DFT results

crystal & space group & case & theory & remark & result \\
\hline
Si$_4$CGe$_3$ & R3m & - & MS2 & - & electronic density of states near the Fermi level (within about 0.4 eV) 0.061 states/eV per atom \\
ordered Sn$_{0.125}$Ge$_{0.625}$Si$_{0.25}$ & P3m1 & arsenic incorporated on the silicon sublattice (As$_{Si}$) (site 2 of 2), 1 out of 8 & r²SCAN & - & electronic density of states near the Fermi level (within about 0.4 eV) 0.123 states/eV per atom \\
HfTaSi & Amm2 & - & GGA-PBE & doubtful: the average over energy may be far from the value at the Fermi level itself, and can even change the other way & electronic density of states near the Fermi level (within about 0.4 eV) 0.675 states/eV per atom \\
PtPdSi2 & Pmn21 & Ga substituting for Si (site 2 of 2), 25% Ga & GGA-PBEsol & - & electronic density of states near the Fermi level (within about 0.4 eV) 0.231 states/eV per atom \\
NiAl3 & Cmmm & neutral Al vacancy (next to 8 Al and 4 Ni), 48-atom cell & r²SCAN & - & electronic density of states near the Fermi level (within about 0.4 eV) 0.381 states/eV per atom \\
WVS4 & P-6m2, hexagonal & - & DFT-LDA & - & electronic density of states near the Fermi level (within about 0.4 eV) 0.383 states/eV per atom; degree of spin polarisation around E$_F$ -5.75 %; maximum spin magnetic moment on a single atom 0.276 μB \\
Hf$_5$N$_5$O$_2$ & C2/m & - & rev-vdW-DF2 & - & electronic density of states near the Fermi level (within about 0.4 eV) 0.113 states/eV per atom \\
Sc$_3$NSe$_3$ & P$\bar{6}$2m & - & DFT-LDA & - & electronic density of states near the Fermi level (within about 0.4 eV) 0.108 states/eV per atom \\